| Compound | Symmetry | System | Theory | Remark | Resistivity ρ at 300 K [μΩ·cm] | lab value |
|---|---|---|---|---|---|---|
| hcp Al | P63/mmc | - | r2SCAN | - | 2.4 | Al (fcc, Fm-3m): resistivity 2.7 μΩ cm (bulk) |
| InRu2Hf | P4/mmm | - | PBEsol | - | 11.4 | - |
| PtRu2Ta | I-4m2 | - | PBEsol | - | 17.8 | - |
| AgPdSr2 | P4/mmm | - | PBEsol | - | 14.8 | - |
| Pt | Fm-3m | +1% uniaxial strain along [111] | r2SCAN | - | 10.2 | unstrained Pt (face-centered cubic, Fm-3m): resistivity 10.6 μΩ cm |
| Zn3LaSi | I4mm | - | PBEsol | - | 24.1 | - |
| HfTaSi | Fmmm | - | PBEsol | - | 27.9 | - |
| InAg2 | C2/c | - | PBEsol | - | 6.4 | - |
| CuRh3 | P4/mmm | - | r2SCAN | - | 6.5 | - |
| TiTaSi | Fmmm | - | r2SCAN | - | 28.5 | - |
| Al4Si | I4/m | - | r2SCAN | - | 5.1 | - |
| HfPt6Ga | P4/mmm | - | PBEsol | - | 27.8 | - |
| L12 Pt3Cu | Pm-3m | - | PBEsol | - | 7.9 | - |
| NbTa2HfC4 | Pmm2 | - | r2SCAN | - | 28.9 | - |
| AuCuTe2 | P3m1 | - | r2SCAN | - | 39.9 | - |
| NbRh2Al | P4/mmm | - | PBEsol | - | 11.9 | - |
| V2AuC | R3m | - | r2SCAN | - | 27.3 | - |
| TiSi2-type TiGe2 | - | - | r2SCAN | - | 13.7 | resistivity 20 μΩ cm |
| Ca2LaSc | P4mm | on the lattice of Ca2LaY | r2SCAN | doubtful | 124.6 | - |
| AuTi4AsC2 | P-6m2 | lattice parameters set to Ti4AuAsN2 values | PBEsol | - | 57.2 | - |
| Pd2ScAl2 | C2/m | - | PBEsol | - | 37.9 | - |
| NiMgP | P4/nmm | - | r2SCAN | - | 26.7 | - |
| Nb2Ta3CN4 | P-6m2 | - | r2SCAN | - | 22.4 | - |
| CuAu2Pt | Cmmm | - | PBEsol | - | 3.2 | - |
| ZnNiY2Si2 | Pmm2 | - | r2SCAN | - | 30.0 | - |
| Pd4TaW | P4/mmm | - | r2SCAN | - | 14.9 | - |
| CuRuAl2 | Fm-3m | lattice parameters set to Ti2RuCu values | PBEsol | - | 13.7 | - |
| PtIr3 | P4/mmm | - | r2SCAN | - | 8.2 | - |
| Ag5Ca | F-43m | - | PBEsol | - | 12.4 | - |
| SrSi2 | P-3m1 | - | r2SCAN | - | 25.2 | - |
| ZrTaC2 | R3m | - | PBEsol | - | 53.6 | - |
| Au4Li | I4/mmm | - | r2SCAN | - | 4.4 | - |